Q: What does r2SCAN+rVV10 give for glassy 61.5HfO2·35.9BaO·2.6Sc2O3 (remark: a learned potential made the glass)?
A: The volumetric mass density is 7.381 g cm⁻³, the modulus of elasticity is 76.5 GPa, the average cation CN is 6.30, the mean bond length is 2.350 angstrom and the formation energy is -3.57 eV atom⁻¹.

Q: What does a learned potential give for amorphous Sb15Te85?
A: The volumetric mass density is 6.072 g cm⁻³, the atomic number density ρ0 is 28.86 atoms/nm³ and the average coordination number is 3.05.